[r²SCAN] calcium- and hafnium-codoped wurtzite AlN, with 16.7% and 16.7% of cation sites occupied, respectively, (0001) film at +3% biaxial strain, one quasi-random Al32Ca8Hf8N48 cell, uniform polarization reversal through the layered hexagonal structure (remark: the same calculation in r2SCAN+rVV10 missed its lab check; real films switch at far lower fields): intrinsic coercive field from the path's steepest slope (forward) = 17.9 MV/cm, intrinsic coercive field from the path's steepest slope (backward) = 17.6 MV/cm
[DFT-LDA] Pca21 Y:HfO2 (12.5% Y on the cation sublattice, 3.12% compensating V_O on the O sublattice, dopants filling adjacent (001) cation planes in sequence), stress-free, Hf28Y4O62 cell, uniform polarization reversal with the polar and spacer layers swapping roles (remark: the same calculation in r2SCAN+rVV10 missed its lab check; a more distorted form of the stress-free polar phase is lower; real films switch at far lower fields): intrinsic coercive field from the path's steepest slope (forward) = 8.8 MV/cm, intrinsic coercive field from the path's steepest slope (backward) = 5.3 MV/cm
[DFT-LDA] strontium- and germanium-codoped wurtzite GaN, with 12.5% and 12.5% of cation sites occupied, respectively, stress-free, one quasi-random Ga36Sr6Ge6N48 cell, uniform polarization reversal through the layered hexagonal structure (remark: the same calculation in r2SCAN+rVV10 missed its lab check; real films switch at far lower fields): intrinsic coercive field from the path's steepest slope (forward) = 43.9 MV/cm, intrinsic coercive field from the path's steepest slope (backward) = 43.2 MV/cm
[r²SCAN] polar orthorhombic (Pca21) ZrO2 with La on 9.38% of the cation sites and V on 9.38% of the cation sites, stress-free, one quasi-random Zr26La3V3O64 cell, uniform polarization reversal with oxygen crossing the cation planes, through Pbcm (remark: the same calculation in r2SCAN+rVV10 missed its lab check; the polar phase is strongly distorted; real films switch at far lower fields): intrinsic coercive field from the path's steepest slope (forward) = 21.5 MV/cm, intrinsic coercive field from the path's steepest slope (backward) = 14.9 MV/cm
[r²SCAN] Sn-substituted Pca2₁ Hf0.5Zr0.5O2, 6.25% of cation sites, (001) film at +2% biaxial strain, one quasi-random Hf15Zr15Sn2O64 cell, uniform polarization reversal with oxygen crossing the cation planes, through Pbcm (remark: the same calculation in r2SCAN+rVV10 missed its lab check; real films switch at far lower fields): intrinsic coercive field from the path's steepest slope (forward) = 16.2 MV/cm, intrinsic coercive field from the path's steepest slope (backward) = 16.3 MV/cm
[DFT-LDA] wurtzite AlN containing 8.33 at.% yttrium relative to total cations, (0001) film at -1% biaxial strain, one quasi-random Al44Y4N48 cell, uniform polarization reversal through the layered hexagonal structure (remark: the same calculation in r2SCAN+rVV10 missed its lab check; real films switch at far lower fields): intrinsic coercive field from the path's steepest slope (forward) = 37.8 MV/cm, intrinsic coercive field from the path's steepest slope (backward) = 37.8 MV/cm
[DFT-LDA] polar Pca2₁ phase of HfO2 with 6.25 cat.% Y and compensating vacancies on 1.56% of O sites, (111) film at -3% biaxial strain, one quasi-random Hf30Y2O63 cell, uniform polarization reversal with the polar and spacer layers swapping roles (remark: the same calculation in r2SCAN+rVV10 missed its lab check; real films switch at far lower fields): intrinsic coercive field from the path's steepest slope (forward) = 9.8 MV/cm, intrinsic coercive field from the path's steepest slope (backward) = 8.1 MV/cm
[DFT-LDA] polar orthorhombic (Pca21) HfO2 with Gd on 12.5% of the cation sites and F on 6.25% of the anion sites, stress-free, one quasi-random Hf28Gd4O60F4 cell, uniform polarization reversal through the tetragonal structure (remark: the same calculation in r2SCAN+rVV10 missed its lab check; real films switch at far lower fields): intrinsic coercive field from the path's steepest slope (forward) = 16.3 MV/cm, intrinsic coercive field from the path's steepest slope (backward) = 13.8 MV/cm
[GGA-PBEsol] Ba/Nb co-substituted Pca2₁ ZrO2 (Ba on 3.12% of cation sites, Nb on 6.25% of cation sites), stress-free, one quasi-random Zr29Nb2BaO64 cell, uniform polarization reversal through the tetragonal structure (remark: the same calculation in r2SCAN+rVV10 missed its lab check; real films switch at far lower fields): intrinsic coercive field from the path's steepest slope (forward) = 10.8 MV/cm, intrinsic coercive field from the path's steepest slope (backward) = 9.5 MV/cm
[GGA-PBEsol] wurtzite Zn0.67Mg0.33O containing 4.17 at.% calcium relative to total cations, stress-free, one quasi-random Zn30Mg16Ca2O48 cell, uniform polarization reversal through the layered hexagonal structure (remark: the same calculation in r2SCAN+rVV10 missed its lab check; real films switch at far lower fields): intrinsic coercive field from the path's steepest slope (forward) = 11.4 MV/cm, intrinsic coercive field from the path's steepest slope (backward) = 11.6 MV/cm
[r²SCAN+rVV10] polar orthorhombic (Pca21) Hf0.5Zr0.5O2 with Ge on 6.25% of the cation sites and Ce on 6.25% of the cation sites, stress-free, one quasi-random Hf14Zr14Ge2Ce2O64 cell, uniform polarization reversal through the tetragonal structure (remark: this method missed its lab check; the path passes a structure below both polar states; probably an upper bound; real films switch at far lower fields): intrinsic coercive field from the path's steepest slope (forward) = 7.1 MV/cm, intrinsic coercive field from the path's steepest slope (backward) = 10.8 MV/cm
[r²SCAN+rVV10] polar Pca2₁ phase of HfO2 with 6.25 cat.% Lu and compensating vacancies on 1.56% of O sites, (001) film at 0% biaxial strain, one quasi-random Hf30Lu2O63 cell, uniform polarization reversal with oxygen crossing the cation planes, through Pbcm (remark: this method missed its lab check; real films switch at far lower fields): intrinsic coercive field from the path's steepest slope (forward) = 19.0 MV/cm, intrinsic coercive field from the path's steepest slope (backward) = 18.3 MV/cm
[r²SCAN+rVV10] polar orthorhombic (Pca21) ZrO2 with Nd on 6.25% of the cation sites and compensating vacancies on 1.56% of the O sites, (001) film at 0% biaxial strain, one quasi-random Zr30Nd2O63 cell, uniform polarization reversal with oxygen crossing the cation planes, through Pbcm (remark: this method missed its lab check; real films switch at far lower fields): intrinsic coercive field from the path's steepest slope (forward) = 14.6 MV/cm, intrinsic coercive field from the path's steepest slope (backward) = 14.0 MV/cm